Computed values

When Sn4Ag3SiP6 (I-42m) is calculated with r²SCAN, the formation energy is -0.07 eV/atom. We ran r²SCAN on TcMoSc5C7 (Amm2) and found that its formation energy is -0.40 eV/atom. We ran r2SCAN+U on FeMgF4 (Cmmm) and found that its formation energy is -3.18 eV/atom. When HgSbP (P3m1) is calculated with r2SCAN+rVV10, the formation energy is 0.12 eV/atom. We ran r2SCAN+rVV10 on Li2WSe4 (I-4) and found that its formation energy is -0.72 eV/atom. When NaWO2N (C2/c) is calculated with r2SCAN+rVV10, the formation energy is -1.74 eV/atom. We ran r²SCAN on Mo4Nb3Sr3S14F3 (P1) and found that its formation energy is -1.78 eV/atom. When NbTaSrO4 (Pmc21) is calculated with HSE, the formation energy is -2.71 eV/atom. We ran GGA-PBEsol on Be2NiV (Fm-3m) and found that its formation energy is -0.13 eV/atom. We ran r²SCAN on Fe4Co8Ga3Si (R-3m) and found that its formation energy is -0.30 eV/atom. We ran LDA on AgBaP3 (R-3m) and found that its formation energy is -0.41 eV/atom. We ran r²SCAN on Zr15MgLi4N20 (I4/m) and found that its formation energy is -1.77 eV/atom.